WC gives hexagonal B2 Nb4 P1 Sn1 (space group P-6m2) an atomic volume of 15.0 Å³/atom.
DFT-PBEsol gives tetragonal Al2 N1 P1 (space group P-4m2) (remark: doubtful: two programs disagree under PBEsol) a refractive index difference ne − no of 0.096.
DFT-PBEsol predicts that orthorhombic intermetallic Mo2Co5Pt (space group Amm2) has an average DOS within approximately ±0.4 eV of the Fermi level of 0.974 states/eV per atom, an electron spin polarization in an energy window around EF of -1.84 %, a G_Hill of 136.6 GPa, an E_VRH of 354.0 GPa, a highest phonon frequency at q = 0 for the cell used in the calculation of 282.7 cm⁻¹ and a highest spin magnetic moment among all atomic sites of 0.434 μ_B.
DFT-PBEsol gives rhombohedral Rb2AuCl (rubidium gold chloride) (space group R3m) a formation enthalpy of -0.98 eV atom⁻¹.
DFT-PBEsol predicts that rhombohedral intermetallic LaCo2Al (space group R-3m) (remark: doubtful: it relaxed to a cell whose proportions differ from the given one's by over 8%) has a formation enthalpy of -0.26 eV atom⁻¹.
DFT-r2SCAN predicts that trigonal C2 F1 Hf3 (space group P-3m1) (same cell size and shape as Hf3C2N) has a lowest ω_opt(Γ) (< 0 if imaginary) of 101.8 cm⁻¹.
PET-MAD-S 1.6+D3(BJ) (machine-learned potential) predicts that CsK2Cl3 (space group P-3m1) (on the lattice of CsK2Br3) (remark: without LO-TO splitting) has a top zone-centre optical mode of 153 cm⁻¹.
DFT-r2SCAN predicts that orthorhombic intermetallic MgLaScIn (space group Imm2) has an atomic volume of 26.6 Å³/atom.
N12 predicts that cubic Mg3ZnO4 (magnesium zinc oxide) (space group Pm-3m) has an atomic volume of 9.2 Å³/atom.
PET-OMat-S (machine-learned potential) predicts that RhSn (space group P63/mmc) (remark: without LO-TO splitting) has a top zone-centre optical mode of 190 cm⁻¹.
MACE-MPA-0+D3(BJ) (machine-learned potential) predicts that tetragonal Cd1 O4 P1 Rb1 (space group I-4) has a formation enthalpy of -2.15 eV atom⁻¹.
DFT-HSE06 gives trigonal C2 P2 Ti1 V3 (space group P3m1) (remark: without LO-TO splitting) a top zone-centre optical mode of 660 cm⁻¹.
DFT-r2SCAN gives tetragonal LaFe2C2 (lanthanum iron carbide) (space group I4/mmm) (+3% isotropic strain within the (001) plane) an average DOS within approximately ±0.2 eV of the Fermi level of 0.552 states/eV per atom, a strain energy Es of 17.67 meV atom⁻¹ and a mean in-plane stress σ∥ (positive = tensile) of 8.010 GPa.
DFT-r2SCAN gives Li2CdSiSe3Te (space group Cm) a static dielectric constant ε0 of 8.5.
DFT-PBEsol predicts that Si6GeCSn4 (space group C2) (-1.2% biaxial strain in the (001) plane) has a lowest ω_opt(Γ) (< 0 if imaginary) of 59.31 cm⁻¹.
DFT-HSE06 gives ZrAgAl2 (space group P4/mmm) (remark: without LO-TO splitting) a top zone-centre optical mode of 310 cm⁻¹.